1. (0001) face of beta-Si3N4 carrying 6.0 OH sites and 6.0 NH sites per nm², band of the bend of NH bonded to two Si (mixed with the antisymmetric Si-N stretch of NH bonded to two Si; 2 modes per cell) at the reacting site after the step O-H* + HfCl4 → O-HfCl3* + HCl, 1.5 nm² cell: rev-vdW-DF2 (remark: such values missed their lab check in r2SCAN+rVV10; the product may have lower forms) harmonic vibrational frequency (intensity-weighted average) 1162 1/cm
2. otherwise H-terminated Si(001)-2×1, band of the symmetric Ge-H stretch of GeH3 bonded to Sn (one mode per cell) at the reacting site after the step Ge2H6(g) → GeH3* + GeH3* (at the two atoms of one dimer (bare Si and bare Sn)), 2.4 nm² cell: r²SCAN+rVV10 (remark: the product may have lower forms) harmonic frequency ω 2123 1/cm, anharmonic wavenumber estimated from a Morse potential 2046 1/cm, ω_harm (D in place of H) 1505 1/cm
3. hydrogen-covered (100) face of Si0.5Ge0.5 (2×1 phase, one H bound to each dimer atom), band of the antisymmetric Si-C stretch of CH3 bonded to Si (mixed with the rock of CH3 bonded to Si; 2 modes per cell) at the reacting site after the step Si-H* + SiMe3(NMe2) → Si-SiMe3* + HNMe2, 1.2 nm² cell: rev-vdW-DF2 (remark: one random arrangement of the alloy; the product may have lower forms) harmonic vibrational frequency (intensity-weighted average) 677 1/cm
4. wurtzite gallium nitride, Mn–Be complex (Mn_Ga–Be_i), charge +1, Cs symmetry, local vibrational mode: the highest of 7: r²SCAN harmonic frequency ω 865 1/cm
5. Q³ α-cristobalite SiO2(101) surface (4.9 SiOH nm⁻²), band of the symmetric Si-N stretch of N bonded to two C and Si (mixed with the Si-C stretch of CH3 bonded to Si; symmetric N-C stretch of CH3 bonded to N; one mode per cell) at the reacting site after the step O-H* + SiMe2(NMe2)2 → O-SiMe(NMe2)2* + CH4, 1.6 nm² cell: PBEsol (remark: such values missed their lab check in r2SCAN+rVV10; the product may have lower forms; less sure, as it couples to atoms that were held) harmonic frequency ω 555 1/cm
6. Ru(0001), with a quarter layer of O in hcp hollows (2×2), band of the C-H stretch of CH3 bonded to N (the 4th highest in wavenumber of 4 such; one mode per cell) at the reacting site after the step Hf(NMe2)4 → Hf(NMe2)3* + NMe2*, 1.0 nm² cell: PBEsol (remark: such values missed their lab check in r2SCAN+rVV10; the product may have lower forms) harmonic frequency ω 2556 1/cm
7. adsorbate-free Rh(111), band of the C-O stretch of CO bonded to Ni and Rh (2 modes per cell) at the reacting site after the step Ni(CO)4 → Ni(CO)3* + CO*, 1.0 nm² cell: r²SCAN+rVV10 (remark: such values missed their lab check in r2SCAN+rVV10; the product may have lower forms) harmonic vibrational frequency (intensity-weighted average) 1907 1/cm
8. a-HfO2 (6.7 OH/nm²), band of the O-H stretch of hydrogen-bonded OH bonded to two Hf (one mode per cell) at the reacting site before the step O-H* + MoO2Cl2 → O-MoO2Cl* + HCl, 1.2 nm² cell: r²SCAN+rVV10 (remark: such values missed their lab check in r2SCAN+rVV10; one small patch, and a learned potential made the glass) harmonic frequency ω 3528 1/cm, ω_harm (D in place of H) 2570 1/cm
9. zincblende gallium phosphide, H–H complex (H_i–H_i), charge 0, D2d symmetry, local vibrational mode: the 3rd highest of 3, mainly a rattling of the whole H2 molecule: PBEsol at r²SCAN's lattice harmonic mode frequency ω (64-site supercell, Brillouin zone sampled at one point) 646 1/cm
10. adsorbate-free Ir(111), band of the symmetric Ir-C stretch of C bonded to three Ir and O (mixed with the skeletal bend at Ir bonded to C and 9 Ir; skeletal bend at Ir bonded to C, Co and 9 Ir; one mode per cell) at the reacting site after the step CoCp(CO)2 → Co(C5H5)(CO)* + CO*, 1.0 nm² cell: r²SCAN+rVV10 (remark: such values missed their lab check in r2SCAN+rVV10; the product may have lower forms) harmonic frequency ω 402 1/cm, ω_harm (D in place of H) 404 1/cm
11. a-Ta2O5 (4.7 OH/nm²), band of the Ta-O stretch of OH bonded to Ta (the lower in wavenumber of 2 such; one mode per cell), 1.3 nm² cell: r²SCAN+rVV10 (remark: such values missed their lab check in r2SCAN+rVV10; one small patch, and a learned potential made the glass; less sure, as it couples to atoms that were held) harmonic frequency ω 576 1/cm, ω_harm (D in place of H) 571 1/cm
12. a-InGaZnO4 (6.9 OH/nm²), band of the bend of OH bonded to two Zn (mixed with the Mo-O stretch of O bonded to Ga and Mo; the 2nd highest in wavenumber of 3 such; one mode per cell) at the reacting site before the step O-MoO2Cl* + H2O → O-MoO2(OH)* + HCl (earlier: MoO2Cl2 binds at O-H and loses Cl as HCl), 1.2 nm² cell: rev-vdW-DF2 (remark: such values missed their lab check in r2SCAN+rVV10; one small patch, and a learned potential made the glass) harmonic frequency ω 787 1/cm